When the Co-Ni-Pt compound Co2Ni8Pt5 (C2/m) is calculated with DFT-r2SCAN, the magnetic moment per atom is 0.80 μ_B/atom.